1. ε-Cu3Sn (space group Pmmn): the bands' velocities (r2SCAN, with PBEsol's spin-orbit correction) unscreened plasma frequency (r2SCAN, spin-orbit corrected where applicable) 7.42 eV